First-principles data

PBE predicts that the Au-In compound AuIn (#123) (under uniaxial strain of +2% in the [001] direction) has an average transverse strain of -0.573 %.
PBEsol gives Hf₃ZrO₈ (hafnium zirconium oxide) (#21) a conduction-band effective mass of 0.61 m_e.
PBE gives Ta2TiVC4 (P2/m) (+2% biaxial strain in the (001) plane) a volume per atom of 11 Å³/atom.
r²SCAN gives Ba₂MnHgS₄ (barium manganese mercury sulfide) (#123) (+4.5% [100]/[001] shear strain) a magnetization M of 0.5 μB/atom.